DFT results

At the RPBE level, Zr3GeO8 (#121) shows a calculated electronic band gap of 4.1 eV. At the PBEsol level, In4As3Sb (Pc) shows a calculated electronic band gap of 0.0 eV.